Simulation summary

Crystal & System & Functional & Remark & Oxygen-17 quadrupolar coupling C_Q [MHz] & Asymmetry parameter of the nuclear quadrupole interaction \\
\hline
amorphous In-Zn oxide (In:Zn = 1:3) & O atom (bonded to 1 In and 2 Zn; to 3 In and 1 Zn without the defect; 1.33 Å from the defect) at interstitial H (charge -1; as a hydroxyl; nearest metals Zn at 2.2 Å, In at 2.4 Å, Zn at 2.5 Å, In at 2.6 Å and Zn at 2.6 Å) & r2SCAN & such values missed their lab check; a learned potential made the glass; it may ionize in a larger cell; metals trap two of the electrons, and in HSE06 such forms are almost never as stable as charge +1; includes a lasting rearrangement of the glass; the sign means little, as η is near 1 & 2.45 & 0.98 \\